Calculated properties

At the r2SCAN meta-GGA level, TiRh3 on SiGe(001) shows a specific interfacial energy of -0.49 J/m2.